Computed values

ordered Hf₀.₅Zr₀.₅Si₂C₃ (space group Cm, #8) by PBEsol -> cell volume per atom 12.0 Å3/atom
Bi₃NaO₄Br₂ (space group Amm2, #38) by r2SCAN -> cell volume per atom 19.7 Å3/atom
InGa4P2Sb3 (space group R3m) by PBEsol -> cell volume per atom 26.1 Å3/atom
BiSr₂SbO₂Te₃ (space group Cm, #8) by HSE06 -> cell volume per atom 28.0 Å3/atom